DFT results

methylated amorphous SiO2 (a model of SiOCH), with 2.8 Si-CH3 and 1.4 OH per nm², carrying the product of C-H* + RuO4 → C-(RuO4·H)*, reaction RuO2(OH)(μ-O)* + H2 → RuHO2(μ-O)* + H2O, simulation cell cross-section 1.45 nm²
functional: rev-vdW-DF2//r2SCAN+rVV10
remark: not checked against measurements; one patch of a glass that a learned potential made; the slab may have a lower form
activation barrier (from the adsorbed state): 1.38 eV
transition-state energy (relative to the separated reactants): 1.32 eV
reaction energy (from the separated reactants to the separated products): 0.04 eV

amorphous Si3N4 with 4.3 NH2 and 4.3 NH per nm², carrying the product of Ru(chd)(CO)3 → Ru(chd)(CO)2* + CO, reaction Ru(chd)(CO)2* + H2 → RuH(CO)2(chd·H)* (and then RuC8H10O2 leaves to the gas), 1.16 nm² cell
functional: r2SCAN+rVV10
remark: not checked against measurements; its edge-sharing tetrahedra may be unusually reactive; one patch of a glass that a learned potential made; the slab has a lower form
activation barrier (from the adsorbed state): 0.85 eV
transition-state energy (relative to the separated reactants): 0.66 eV
reaction energy (from the separated reactants to the adsorbed products): -0.08 eV
reaction energy (from the separated reactants to the separated products): 0.65 eV
desorption energy of the gaseous product: 0.73 eV

Si(100)-(2×1):F with one F on each dimer atom, etch step (*Si)2SiF2 + HF(g) → (*Si)SiF3 + *SiH (HF breaking the Si-Si back bond; once the site has reacted with 1 F2), 1.18 nm^2 surface supercell
functional: rev-vdW-DF2//r2SCAN+rVV10
remark: r2SCAN+rVV10 missed its lab check on barriers
activation barrier (from the adsorbed state): 1.37 eV
transition-state energy (relative to the separated reactants): 1.09 eV
reverse barrier: 2.23 eV
overall barrier (largest rise from any state to a later one): 1.37 eV

hydroxylated monoclinic HfO2(001) surface with a bridging OH density of 7.6 nm⁻², reaction O-H* + O-HfCl3* → (O)2HfCl2* + HCl (later ligand exchange; following O-H* + HfCl4 → O-HfCl3* + HCl; the grafted Hf is bonded to two O and one OH of the surface; one surface proton has also moved), periodic surface cell, 1.06 nm²
functional: rev-vdW-DF2//r2SCAN+rVV10
remark: r2SCAN+rVV10 missed its lab check on barriers; may be largely strain; the saddle may be that of another motion
activation barrier: 1.31 eV
reverse barrier (from an intermediate): 0.72 eV
overall barrier (largest rise from any state to a later one, desorption included): 1.62 eV

otherwise adsorbate-free Si(001)-(2×1), reaction SiH2* → SiH* + H* (decomposition of an adsorbed fragment; the group's H moves to a surface Si atom that is two bonds from its site) bridging the two atoms of one dimer (Si and Ge), periodic surface cell, 2.36 nm²
functional: HSE06-D3(BJ)//r2SCAN+rVV10
remark: r2SCAN+rVV10 missed its lab check on barriers; the path was followed in a higher electronic state
activation barrier: 1.16 eV
reverse barrier: 1.08 eV